Mo(HCl)(NH2)Cl4 on β-Mo2N(001) with both Mo and N atoms in the terminating layer / RPBE//rev-vdW-DF2 (remark: the same calculation in rev-vdW-DF2 missed its lab check; some starts fell apart, so it may be short-lived) / reaction energy to form it from solid molybdenum and gaseous HCl, NH3 and H2: -3.04 eV
vacant oxygen site near the boundary between amorphous SiO2 and the (010) face of β-phase Ga2O3, 4.3 Å into the amorphous SiO2 from interface 1, at a site bonded to 2 Si, Fermi level at the VBM of β-Ga2O3, against O2 molecules / HSE06 (remark: one site in one model; a nearby site is lower; a lower state of another sort isn't counted; not converged with the cell's size; not checked against measurements) / ΔHf (q = +2): 0.44 eV
NH2 adsorbed on Ru(0001) precovered with 6.9 CH3 per nm², 1.02 nm² cell / RPBE//rev-vdW-DF2 (remark: the same calculation in rev-vdW-DF2 missed its lab check on clean surfaces) / formation energy ΔEf with respect to gaseous NH3 and H2: 0.44 eV / change in adsorption energy relative to the clean surface (positive = weaker binding): 0.62 eV
CH2C on Si/Ti-terminated Ti5Si3(0001) / optB88-vdW//rev-vdW-DF2 (remark: the same calculation in rev-vdW-DF2 missed its lab check; the program warned about an electronic state; an adsorbed atom has sunk below the surface) / formation energy ΔEf with respect to gaseous CH4 and H2: 1.20 eV
BF* on Ir(100) / rev-vdW-DF2 (remark: this method missed its lab check) / formation energy E_f with respect to gaseous BH3, HF and H2: -3.67 eV
Pt(CO)* on Pt(111) / r2SCAN+rVV10//rev-vdW-DF2 (remark: the same calculation in rev-vdW-DF2 missed its lab check) / reaction energy to form it from solid platinum and gaseous CH4, H2O and H2: 1.89 eV
interstitial O near the a-Al2O3/a-InGaZn4O7 interface, 4.3 Å into the amorphous InGaZn4O7 from interface 1, bonded to 1 Ga + 1 In + 2 Zn at charge 0, bonded to 2 Al + 1 In + 1 Zn at charge -2, Fermi level at the VBM of amorphous InGaZn4O7, against O2 molecules / r²SCAN (remark: one site in one model; the defect moves or rebonds away from this site; not checked against measurements) / ΔHf (q = 0): 0.81 eV
interstitial O in the GeO2/Ge(001) interface region, 1.2 Å within the Ge at interface 1, 2 Ge bonding partners in the 0 state and 2 Ge in the -2 state, EF = VBM(Ge), O2 molecule as reference / HISS (remark: one site in one model; its rebonding leaves an atom further out short of a bond; not converged with the cell's size; its depth differs with its charge; not checked against measurements) / ΔHf (q = -2): 0.55 eV
SiH3* on CoSi2(111) (Si-terminated) with 9.0 Cl per nm² pre-adsorbed, A = 1.12 nm² / rev-vdW-DF2 (remark: this method missed its lab check on clean surfaces; the layer rearranges into a higher form than its reference, and a lower one may exist; may include a further rebuilding of the surface) / formation energy ΔEf with respect to gaseous SiH4 and H2: 0.46 eV / change in adsorption energy relative to the clean surface (positive = weaker binding): 1.34 eV
H interstitial near the interface between HfO2 and In-terminated InP(001), 1.3 Å into the InP from interface 2, the lower cation-terminated (001) face of InP against HfO2, bonded to 1 O at charge +1, bonded to 1 Hf + 1 In at charge -1, Fermi level at the VBM of InP, against H2 molecules / r²SCAN (remark: one site in one model; its depth differs with its charge; not checked against measurements) / ΔHf (q = +1): -1.21 eV / ΔHf (q = -1): 2.12 eV
AlH3I adsorbed on Al/Cu-terminated η2-CuAl (001) (b < c < a axis convention) / rev-vdW-DF2 (remark: this method missed its lab check) / energy of formation from Al(s), HI(g) and H2(g): -2.71 eV
O interstitial near the interface between Al2O3 and Ga-terminated GaAs(001), 1.0 Å into the amorphous Al2O3 from interface 2, the lower cation-terminated (001) face of GaAs against Al2O3, bonded to 1 Al + 2 Ga at charge +2, bonded to 1 Al + 2 Ga at charge -2, Fermi level at the VBM of GaAs, against O2 molecules / HSE06 (remark: one site in one model; includes a wider rearrangement of the stack; the defect moves or rebonds away from this site; not converged with the cell's size; not checked against measurements) / ΔHf (q = 0): -1.68 eV
SiH2CH3 on IrSi(011) (axes b < a < c), Si termination, precovered with 7.6 Si per nm², A = 1.57 nm² / optB88-vdW//rev-vdW-DF2 (remark: the same calculation in rev-vdW-DF2 missed its lab check on clean surfaces) / formation energy E_f with respect to gaseous CH4, SiH4 and H2: -0.58 eV / change in adsorption energy relative to the clean surface (positive = weaker binding): 0.61 eV
CH2CH2OH on CO-precovered Mo(110) (10.7 CO/nm²), A = 1.12 nm² / rev-vdW-DF2 (remark: this method missed its lab check on clean surfaces) / formation energy E_f with respect to gaseous CH4, H2O and H2: 1.90 eV / change in adsorption energy relative to the clean surface (positive = weaker binding): 1.00 eV
Ni(Me-amd) adsorbed on Al-terminated Ni2Al3(10-11), Me-amd: N,N'-dimethylacetamidinate / RPBE//rev-vdW-DF2 (remark: the same calculation in rev-vdW-DF2 missed its lab check) / reaction energy to form it from solid nickel and gaseous CH4, NH3 and H2: 3.79 eV
Ga substituting for Si near the SiO2/GaN interfaces on both polar faces, 2.0 Å into the amorphous SiO2 from interface 1, the Ga face, (0001), of GaN against SiO2, at a site bonded to 4 O, Fermi level at the VBM of GaN, against α-Ga and Si / HISS (remark: one site in one model; a hybrid's energy for a metal is a doubtful reference; not checked against measurements) / ΔHf (q = +1): 4.82 eV / ΔHf (q = 0): 5.59 eV / ΔHf (q = -1): 6.96 eV